## ZrO2 (100) (Pca21), 8.0 Å slab
GLLB-SC results
calculated band gap: 6.96 eV
observed: ZrO2 (phase not stated): band gap = 5.8 eV (gate oxide)

## ZnSeO4 (001) (P2/c), 7.2 Å slab
PBE results
remark: doubtful: the cells may differ in a second way, such as a distortion that only some of them made, so their differences needn't come from the stated change
ionization energy: 8.08 eV

## Sb2Te3 (R-3m), isolated sheet, number of layers: 2
HSE06 results
calculated band gap: 0.58 eV
observed: bulk Sb2Te3 (tetradymite, R-3m): band gap = 0.3 eV (298 K)

## KNaTa2O6 (R3)
PBE results
hole mass (harmonic mean over directions): 4.098 m_e
energy of mixing from NaTaO3 and KTaO3 in the R-3 structure: 13.68 meV/atom

## MgO, (110)-oriented slab, roughly 8 Å in thickness, outermost Mg sites occupied by Ni
PBE results
density of states within about 0.2 eV of the Fermi level: 0.372 states/eV per atom
spin polarisation near the Fermi level: -6.07 %
largest spin moment on one atom: 0.446 μB

## HfRe2 (10-10) (P63/mmc), 9.0 Å slab
PBEsol results
calculated band gap: 0.00 eV
observed: bulk HfRe2 (C14, P63/mmc): band gap = 0 eV (a metal, no gap)

## MoSeTe (Pm), Sb on the Mo site (next to 2 Mo, 2 Se and 4 Te), x_Sb = 25%
PBE+D3(BJ) results
density of states within about 0.4 eV of the Fermi level: 0.471 states/eV per atom

## Co3NiSi2 (Pm)
LDA results
net magnetic moment: 0.19 μB/atom

## Y2CuGa8 (Cmmm), Ge on the Ga site (site 2 of 3), 1/24 substitution
r2SCAN+rVV10 results
remark: doubtful: it includes the strain energy of another functional's geometry
substitution energy: 0.20 eV

## TaV2NbO10 (Amm2)
PBE results
remark: doubtful: the cell and its end members may not have kept one structure
energy of mixing from Ta3NbO10 and V3NbO10 in the Amm2 structure: 16.19 meV/atom

## Ga2AlNP2 (Imm2)
PBEsol results
remark: without LO-TO splitting
highest zone-center phonon frequency: 528 cm-1

## Hf2Te3S3, isolated sheet, biaxially strained in-plane by +1%
PBE results
work function: 4.83 eV

## wurtzite GaAs (10-10), 3.5 Å slab
LDA results
remark: doubtful: it includes the strain energy of another functional's geometry
surface energy: 0.59 J/m2
observed: GaAs (F-43m): surface energy = 0.87 J/m² ((110) face, fracture energy, fracture experiments)

## NiCuSb2 (11-20) (P-3m1), 8.1 Å slab
LDA results
work function: 4.78 eV

## AgPdAl2 (Fm-3m), Si substituting for Al, 12.5% Si
PBE results
lattice constant a: 6.281 Å
mean distance from the doped site to its 8 nearest neighbours: 2.762 Å
change in volume per atom: 0.569 %

## Y2O3 (0001) (R-3c), 15.2 Å slab
PBE results
surface energy: 1.36 J/m2
observed: Y2O3 (cubic, Ia-3): mean surface energy = 1.66 J/m² (surface enthalpy)

## TaNbW2S8, I on the S site (next to 1 Nb, 1 Ta and 1 W) in a sheet, 1/24 substitution
PBE results
substitution energy: 0.62 eV

## 6R-PbI2 (R-3m), sheet, 1 layer
LDA results
mean electron effective mass: 0.25 m_e

## MoAu (R-3m)
revPBE results
density of states within about 0.4 eV of the Fermi level: 1.417 states/eV per atom

## Pt2NiCu9 (P4/mmm)
PBE results
remark: doubtful: it includes the strain energy of another functional's geometry
formation energy: -0.06 eV/atom

## PdFe3 (Fm-3m), (110) surface, 8.3 Å film
PBE results
net magnetic moment: 2.22 μB/atom

## LiSbTe2 (P-421m), (100) surface, 7.3 Å film
r2SCAN results
calculated band gap: 1.04 eV

## Mg6As3Bi (R-3m)
PBE results
density of states within about 0.4 eV of the Fermi level: 0.168 states/eV per atom

## TaNb3PN3 (Pm), neutral H in an interstitial position, 32-atom supercell, referenced to the pure elements
PET-OMat-S (machine-learned potential) results
formation energy: 0.53 eV